crystal  system  functional  remark  result
amorphous HfO2 with 6.7 OH per nm²  reaction O-H* + HfCl4 → O-HfCl3* + HCl at a full inhibitor layer of octylphosphonic acid (bound by OctPO3H2 + OH* → PC8H17O3* + H* + H2O; 5.0 per nm²), 1.19 nm² cell  HSE06-D3(BJ)//r²SCAN+rVV10  not checked against measurements; a surface atom is drawn up, over an unknown barrier; from a constrained structure, not a true saddle; one patch of a glass that a learned potential made; the reference layer relaxed to a lower form  E_TS − E(separated reactants) 5.05 eV; activation barrier relative to the adsorbed state 5.48 eV; change in transition-state energy on inhibition, inhibited minus uninhibited, most favourable site on each surface 6.82 eV
clean copper (111) surface  reaction Ru(chd)(CO)3 → Ru(chd)(CO)2* + CO* (Ru(chd)(CO)3 = tricarbonyl(1,3-cyclohexadiene)ruthenium) at a full inhibitor layer of 3-hexyne (bound by hexyne → C6H9* + ½ H2; 2.7 per nm²), less one molecule per cell,, 1.48 nm² cell  r²SCAN+rVV10  not checked against measurements; the inhibitors move aside, over an unknown barrier  E_TS − E(separated reactants) -0.59 eV; activation barrier relative to the adsorbed state 0.27 eV; change in transition-state energy on inhibition, inhibited minus uninhibited, most favourable site on each surface 0.46 eV; final-state energy with products adsorbed, relative to reactants at infinite separation -1.27 eV